Calculated properties

We ran SCAN on SnGeO2 (space group P4mm) and found that its theoretical energy band gap is 0.74 eV.
We ran r²SCAN+rVV10 on monoclinic PtSe4Zr (space group P2/m) (remark: doubtful: it includes the strain energy of another functional's geometry) and found that its formation enthalpy is -0.91 eV atom⁻¹.
When cubic ordered Sn0.375Ge0.625 (space group P-43m) is calculated with r²SCAN, the D(E) averaged from about 0.2 eV below to about 0.2 eV above EF is 0.030 states/eV per atom.
When orthorhombic HfMoN2 (space group Pmm2) is calculated with r²SCAN+rVV10, the D(E) averaged from about 0.2 eV below to about 0.2 eV above EF is 0.062 states/eV per atom.
When tetragonal ordered Ca0.5Sr0.5TiO3 (space group P4mm) is calculated with GGA-PBE, the mean atomic volume is 12.2 Å³/atom.
We ran r²SCAN on tetragonal GeO8TiZr2 (space group P-4m2) and found that its theoretical minimum vertical band gap is 1.678 eV.
We ran GGA-PBEsol on rhombohedral ordered RuGe0.25Si0.75 (space group R3) and found that its mean atomic volume is 13.2 Å³/atom.
We ran GGA-PBE on Au7In3Sn2Bi3 (space group P3m1) (-1.5% biaxial strain in the (0001) plane, other dimensions held) and found that its D(E) averaged from about 0.4 eV below to about 0.4 eV above EF is 0.417 states/eV per atom, its E_strain is 5.105 meV atom⁻¹ and its average of the two in-plane principal stresses (tension taken as positive) is -2.148 GPa.